Computed values

Calculations on an In atom (bonded to 6 O; 3.99 Å from the defect) at an O vacancy (charge 0; the missing O was bonded to 1 Ga and 2 Zn; nearest metals Ga at 1.6 Å, Zn at 1.7 Å, Zn at 2.1 Å, Zn at 2.9 Å and Ga at 3.0 Å) in a-InGaZnO4 at a low density of 5.24 g/cm³ with LAK on r2SCAN geometries (remark: such values missed their lab check, which had only other elements; a learned potential made the glass; includes a lasting rearrangement of the glass) yield a quadrupole coupling C_Q of ¹¹⁵In of 310 MHz.
With HSE06 on r2SCAN geometries, we obtain for an In atom (bonded to 6 O; 2.46 Å from the defect) at an O vacancy holding one H (charge -1; as H on metal; the missing O was bonded to 2 In and 2 Zn; nearest metals Zn at 1.8 Å, Zn at 1.9 Å, In at 2.1 Å, In at 2.5 Å and Zn at 3.6 Å) in a-In–Ga–Zn–O with cation ratio In:Ga:Zn = 4:2:3 (remark: such values missed their lab check, which had only other elements; a learned potential made the glass; it may ionize in a larger cell; metals trap two of the electrons, and in HSE06 such forms are almost never as stable as charge +1) a quadrupole coupling C_Q of ¹¹⁵In of -300 MHz.
Calculations on an In atom (bonded to 5 O; 3.81 Å from the defect) at an O vacancy (charge 0; the missing O was bonded to 3 In and 1 Ga; nearest metals Ga at 1.8 Å, In at 2.0 Å, In at 2.4 Å, In at 2.5 Å and Ga at 3.5 Å) in a-In–Ga–Zn–O with cation ratio In:Ga:Zn = 2:1:2 with LAK on r2SCAN geometries (remark: such values missed their lab check, which had only other elements; a learned potential made the glass) yield a quadrupole coupling C_Q of ¹¹⁵In of 224 MHz.
Calculations on an In atom (bonded to 6 O at 2.05 to 2.46 Å) in amorphous In-Ga-Zn oxide (In:Ga:Zn = 5:1:3) (defect-free, quenched sample 4) with r²SCAN (remark: such values missed their lab check, which had only other elements; a learned potential made the glass) yield a quadrupole coupling C_Q of ¹¹⁵In of 164 MHz and a field-gradient asymmetry η of 0.39.
Calculations on an In atom (with a share of the trapped electrons; neighbours O at 2.14, 2.19, 2.22, 2.29 and 2.53 Å; nearest metal Zn at 2.85 Å; 1.84 Å from the defect) at an O vacancy (charge 0; the missing O was bonded to 3 In and 1 Zn; nearest metals In at 1.8 Å, In at 2.0 Å, Zn at 2.1 Å, In at 2.6 Å and Ga at 3.3 Å) in a-In–Ga–Zn–O with cation ratio In:Ga:Zn = 2:1:1 with HSE06 on r2SCAN geometries (remark: such values missed their lab check, which had only other elements; a learned potential made the glass) yield a quadrupole coupling C_Q of ¹¹⁵In of -168 MHz and a field-gradient asymmetry η of 0.46.